Simulation summary

Task: estimate the HSE06 result for an O vacancy plus H close to the interface between amorphous Al2O3 and β-phase Ga2O3(-201) (site 6.0 Å deep in the β-Ga2O3 layer from interface 1) (remark: one site in one model; the passivant doesn't stay bonded at the defect; its depth differs with its charge; this method missed its lab check).
Answer: transition level above valence band of β-Ga2O3 (+3/+1) 2.51 eV

Task: estimate the HSE06 result for interstitial H near the interface of amorphous SiO2 on β-Ga2O3(-201) (1.6 Å into the amorphous SiO2 from interface 2, bonded to 1 O at charge +1, bonded to 1 Ga at charge -1) (remark: one site in one model; one charge is only metastable; the H stays a proton, with its electrons on the stack's own atoms; not converged with the cell's size; its depth differs with its charge; this method missed its lab check).
Answer: transition level above valence band of β-Ga2O3 (+1/0) 5.77 eV, transition level below conduction band of β-Ga2O3 (+1/0) -1.58 eV, transition level above valence band of amorphous SiO2 (+1/0) 6.18 eV and transition level below conduction band of amorphous SiO2 (+1/0) 1.29 eV